Simulation summary

compound, space group, method, remark, formation energy from the elements [eV per atom]
Cu4Si2TeSe5, No. 8, PBEsol, -, -0.23
LaZnGa, No. 186, HSE06, doubtful: it includes the strain energy of another functional's geometry, -0.63